DFT results

freestanding anatase (I41/amd) TiO$_{2}$ (101) slab with 6 cation layers, 2×1 supercell, non-passivated, 2 La_Ti and 1 V_O in each 39 Å² cell, dopants placed in the outermost cation layer
functional: PBEsol on r2SCAN+rVV10 geometries
remark: the same calculation in r2SCAN+rVV10 missed its lab check
segregation energy relative to the film center (negative if favorable): -0.125 eV per La

freestanding ZrO$_{2}$ membrane with (001) faces and 6 cation layers, derived from the antipolar orthorhombic Pbca polymorph, La one cation layer below the outermost, 2 La-for-Zr substitution and 1 missing O per 53 Å² cell, nothing adsorbed, axes of the 10.1 × 5.3 × 5.1 Å cell
functional: r2SCAN+rVV10
remark: this method missed its lab check; the doped film is only metastable with the dopants in the middle
segregation energy relative to the film center (negative if favorable): -0.645 eV per La

vacuum-separated Hf$_{0.5}$Zr$_{0.5}$O$_{2}$ (101) slab containing 6 cation planes and constructed from the tetragonal structure (space group P42/nmc), indexed on a 3.6 × 3.6 × 5.2 Å cell, Hf and Zr in alternate planes, 1×2 cell, bare, doped with 2 La for Hf and 1 O vacancy per 90 Å² cell, dopants in the outermost cation layer at the face with the lower vacuum level before doping
functional: r2SCAN+rVV10
remark: this method missed its lab check; the doped film is only metastable with the dopants in the middle
segregation energy relative to the film center (negative if favorable): -1.700 eV per La